Crystal & System & Theory & Remark & Result \\
\hline
Pt2 adsorbed on single-layer 1T-PtSe$_{2}$ & most stable structure located, not reacted with the substrate & rev-vdW-DF2 & the same calculation in r2SCAN+rVV10 missed its lab check; rests on an intact structure that is metastable against reacting with the surface & energy gain per atom on clustering of isolated adatoms (positive if clustering is favorable) 0.30 eV; energy cost of splitting off one atom as an isolated adatom 0.60 eV; per-atom energy with the bulk metal as zero 2.39 eV \\
a single Ag adatom on Ta(110) under 1.5% of biaxial compression & - & RPBE & the same calculation in r2SCAN+rVV10 missed its lab check on metal adatoms & E$_{ads}$ (vs. isolated atom, negative = bound) -2.613 eV \\
Rh(EtCp)(cod) adsorbed on Rh(211) precovered with 7.3 CO per nm² & 1.78 nm² cell, cod: 1,5-cyclooctadiene & optB88-vdW//rev-vdW-DF2 & the same calculation in rev-vdW-DF2 missed its lab check on clean surfaces & adsorption energy (negative values indicate binding) -2.09 eV \\
CH$_{2}$ adsorbed on the Ru(0001) surface at an ethylbenzene precoverage of 1.3 nm⁻² & 1.59 nm² cell, PhEt: ethylbenzene & RPBE//rev-vdW-DF2 & the same calculation in rev-vdW-DF2 missed its lab check on clean surfaces & formation energy w.r.t. CH$_{4}$(g) + H$_{2}$(g) 1.01 eV \\